formula & symmetry & case & functional & remark & result \\
\hline
LuGaCl$_{6}$ & C2, no. 5 & fixed InGaCl$_{6}$ cell & rev-vdW-DF2 & - & median photon energy of the optical transitions 8.556 eV \\
K$_{6}$Fe$_{2}$O$_{5}$ & Cm, no. 8 & - & DFT-PBEsol & - & formation energy from the elements -1.29 eV/atom \\
GePb5C5Sn & Pmm2 & - & SevenNet-l3i5 (machine-learned potential) & - & B$_{0}$ 66 GPa \\
ZrPd5Ga & P4/mmm & +2% uniaxial strain along [001], other dimensions held & DFT-r2SCAN & - & near-Fermi-level density of states (DOS, window half-width ≈ 0.2 eV) 0.168 states/eV per atom; total energy per atom referenced to zero strain 4.157 meV atom⁻¹; applied uniaxial stress (σ > 0 for tension) 3.991 GPa \\
MgMnCoPt & P-42m & -1% biaxial strain in the (100) plane & MACE-MPA-0 (machine-learned potential) & - & volume per atom 14.0 Å^3/atom \\
Pt2CuAl4 & R-3m & - & MACE-MPA-0 (machine-learned potential) & - & G$_{VRH}$ 42.05 GPa; Hill Young's modulus E$_{H}$ 114.4 GPa; elastic tensor component C$_{11}$ 219.4 GPa; elastic tensor component C$_{12}$ 110.6 GPa; elastic tensor component C$_{13}$ 91.51 GPa; elastic tensor component C$_{33}$ 208.4 GPa \\
MnAlBSnO$_{6}$ & R3, no. 146 & - & PET-OMat-S (machine-learned potential) & without LO-TO splitting & highest-frequency Γ mode without LO–TO splitting 1035 cm⁻¹ \\
TiMoAlC & P$\bar{3}$m1, no. 164 & - & PET-OMat-S (machine-learned potential) & - & volume per atom 13.7 Å^3/atom \\
V$_{2}$GaGe & P6$_{3}$/mmc, no. 194 & - & DFT-HSE06 & without LO-TO splitting & highest-frequency Γ mode without LO–TO splitting 348 cm⁻¹ \\
MnBiAsO$_{5}$ & P$\bar{1}$, no. 2 & - & DFT-r2SCAN & - & calculated direct band gap 2.080 eV \\
Cu2TiSe2Te & Imm2 & on the lattice of Cu2SnSe2Te & HSEsol & - & calculated direct band gap 1.371 eV \\
In$_{2}$TaNbO$_{8}$ & P2, no. 3 & +2.4% (010) biaxial strain & DFT-PBEsol & - & calculated E$_{gap}$ 3.15 eV \\